Li3Ge (lithium germanide) [P63/mmc, hexagonal] was studied in r2SCAN, from the optical spectrum, where its ωp,intra equals 4.26 eV.

Within Boltzmann equation in PET-OMat, on a structure that the potential relaxed and DFT didn't, Ga2UO6 (gallium uranium oxide) [P-31m, trigonal] (temperature: 300) is found to have a coherence (tunnelling) conductivity normalised to total κL at 300 K (BTE, MLIP force constants) of 6 %, a fractional four-phonon scattering rate Γ4/Γ_tot of heat-carrying phonons at 300 K from the Boltzmann transport equation (BTE) using an ML interatomic potential of 3 % and a thermal-conductivity-weighted median phonon mean free path at 300 K from the BTE with a machine-learning interatomic potential of 42.2 nm.

Within r2SCAN meta-GGA, Ce2N2S [P-3m1, trigonal] is found to have a V/N of 17.8 A^3/atom.

Within r2SCAN meta-GGA, Na2CdZnF6 (sodium cadmium zinc fluoride) [P21/c, monoclinic] is found to have an E_f of -2.69 eV atom⁻¹.

rubidium dichromate [C2/c, monoclinic] was studied in DD-r2SCANH with spin-orbit coupling, where its lowest direct band-to-band transition energy minus band gap in DD-r2SCANH equals 0.02 eV.

Within r2SCAN meta-GGA, Ba3LuSb2O9 [I4/mmm] is found to have a net spin moment of 0.00 Bohr magnetons per atom.

TiNbMo2 [Fm-3m] was studied in r2SCAN, from the Fermi surface, where its directionally averaged Drude plasma energy equals 7.70 eV.

phosphorus oxynitride [P1, triclinic] was studied in HSE06 hybrid DFT, where its calculated smallest direct band-gap energy Eg,dir equals 6.72 eV.

Within HSE06 hybrid DFT, MoO3·2H2O [P21, monoclinic] is found to have a calculated bandgap of 3.54 eV.

Within HSE06 hybrid DFT, silicon mononitride [Pbca, orthorhombic] is found to have a calculated smallest direct band-gap energy Eg,dir of 3.39 eV and a crystallographic density Dx of 2.96 g cm⁻³. Measurements on SiN (phase not stated) find a density of 3.17 g/cm³ (silicocyanogen, (Si2N2)x).

Within r2SCAN meta-GGA, epsilon-titanium hydride [I4/mmm, tetragonal] is found to have an E_f of -0.54 eV atom⁻¹. As measured, it has a formation enthalpy of -144.3 kJ/mol (298.15 K).

Ba2OI2 [Ibam, orthorhombic] was studied in r2SCAN+rVV10, where its bulk modulus B0 equals 28 GPa.